DFT results

Rb<sub>2</sub>BaNb<sub>2</sub>O<sub>7</sub> (C2/m, No. 12) was studied in r2SCAN, where its zz component of the Rb electric-field-gradient tensor in its principal axis system equals 1.47 ×10²¹ V/m², its asymmetry parameter of the electric field gradient at Rb equals 0.01, its magnitude of e²qQ/h at the Rb site equals 4.74 MHz, its highest ν<sub>NQR</sub>(Rb) equals 2.37 MHz, its zz component of the Ba electric-field-gradient tensor in its principal axis system equals 2.42 ×10²¹ V/m² and its asymmetry parameter of the electric field gradient at Ba equals 0.07.